[r2SCAN+rVV10] antipolar Pbca HfO₂ (210) slab in vacuum (12 cation layers), indexed on a 10.0 × 5.2 × 5.0 Å cell, bare (remark: not checked against measurements): surface formation energy (mean of both faces) = 2.06 J/m^2, ΔE vs. bulk monoclinic (P21/c) = 414.5 meV per cation, parent-crystal ΔE vs. bulk monoclinic (P21/c) = 24.0 meV per cation, abs(E_vac(top face) − E_vac(bottom face)) = 0.00 eV
[PBEsol on r2SCAN+rVV10 geometries] a free-standing (110) film of 4 cation layers cut from tetragonal (P42/nmc) ZrO2, indexed on a 3.6 × 3.6 × 5.2 Å cell, in-plane lattice relaxed, with areas as cut, bare, held to its symmetry (remark: not checked against measurements; keeps its phase only while its symmetry is held): surface formation energy (mean of both faces) = 1.93 J/m^2, ΔE vs. bulk monoclinic (P21/c) = 873.7 meV per cation, abs(E_vac(top face) − E_vac(bottom face)) = 0.00 eV
[LDA on r2SCAN+rVV10 geometries] substrate-free Hf₀.₅Zr₀.₅O₂ film 4 cation layers thick, cut parallel to the (001) plane of the tetragonal P42/nmc crystal, indexed on a 3.6 × 3.6 × 5.2 Å cell, Hf and Zr in alternate planes, with 2 H2O taken up on each face per 26 Å² cell (remark: the same calculation in r2SCAN+rVV10 missed its lab check; it may have no barrier to the lower form; only metastable): surface formation energy (mean of both faces, relative to the crystal and free H2O at 0 K) = -0.53 J/m^2, adsorption energy per H₂O relative to the bare film (negative if favorable) = -1.774 eV